DFT results

Ca2CuO2Cl2 (space group I4/mmm), (100) surface, 3.8 Å film
functional: AM05
WF: 5.28 eV

stishovite (SiO₂) (space group P4₂/mnm, no. 136), (1 0 0)-oriented surface, 10.5 Å slab
functional: PBEsol
mean NN distance: 1.741 Å
z_max − z_min of the slab's atomic positions: 10.19 Å
min. internuclear distance: 1.692 Å

CuIn₂Al₃O₈ (space group P1, no. 1), Ga substituting for In (site 2 of 2), on 1 of 4 sublattice sites
functional: PBE
substitution energy E_sub: -0.70 eV

Al₂SbBi (space group P4mm, no. 99)
functional: PBE+D3
theoretical band gap: 0.00 eV

InGa₂As₃ (space group I4̄m2, no. 119), (1 0 0)-oriented surface, 10.4 Å slab
functional: r2SCAN
VBM depth below vacuum: 5.05 eV

GeSi₃ (space group P3m1, no. 156), neutral vacant Ge site (site 3 of 4), supercell of 48 atoms, under silicon-rich conditions
functional: r2SCAN
formation energy: 3.31 eV

Mn₂Nb₂O₇ (space group C2/m, no. 12)
functional: r2SCAN+rVV10
remark: not the ground state
conduction-band effective mass: 1.60 m_0

TiTaCo₆ (space group P4/mmm, no. 123)
functional: PBE
magnetic moment per atom: 0.54 Bohr magnetons per atom

Mg₄TeSe₃ (space group R3m, no. 160), (0001) biaxial strain ε∥ = -3%, ordered-cell indexing
functional: AM05
theoretical maximum gap around the Fermi energy: 1.437 eV
theoretical energy separation between the highest filled and lowest empty states: 1.437 eV

CrGeTe₂ (space group Pnnm, no. 58), (0 0 1)-oriented surface, 4.0 Å slab
functional: PBEsol
mean NN distance: 2.711 Å
z_max − z_min of the slab's atomic positions: 2.062 Å
min. internuclear distance: 2.703 Å

sylvanite (AuAgTe₄), Se substituting for Te (3-fold site), on 1 of 16 sublattice sites
functional: PBEsol
substitution energy E_sub: 0.03 eV

NbW₄ (space group Fmmm, no. 69)
functional: PBEsol
volume per atom: 16.0 Å3/atom